Simulation summary

According to r2SCAN, a B–Li defect pair (B_Ga–Li_Ga) in alpha-GaN (charge -2, C1 symmetry, local vibrational mode: the 4th highest of 8 found about its light atoms, mostly of atoms other than the defect's B, in a phonon gap) (remark: its lab check passed, but had no case like this; further local modes may be missing) has an isotope shift of the harmonic wavenumber (¹⁰B in place of ¹¹B at the defect's B) of 2.2 cm-1.
At the r2SCAN level, P on In's site next to S on P's site in zinc-blende InP in F-43m (charge +1, C3v symmetry, local vibrational mode: the 3rd highest of 6 found about its light atoms, 2-fold degenerate, in a phonon gap) (remark: its lab check passed, but had no case like this; further local modes may be missing) shows an isotope shift of the harmonic wavenumber (³⁴S in place of ³²S at the defect's S) of -2.4 cm-1.
At the r2SCAN level, a B–H defect pair (B_Ga–H_i) in cubic AsGa (charge +1, Cs symmetry, local vibrational mode: the 4th highest of 6) (remark: the structure may be metastable in r2SCAN) shows an isotope shift of the harmonic wavenumber (¹⁰B in place of ¹¹B at the defect's B) of 22.4 cm-1.